RPA@PBEsol//r2SCAN+rVV10 gives atomic N adsorbed on TiN(111), with a full layer of O in the places of the next N, and H on one O in three (coverage 1.08 per nm²) (remark: not checked against measurements; an idealized termination; a bond of the surface opens) an electronic adsorption energy ΔE_ads, exothermic negative of -4.53 eV.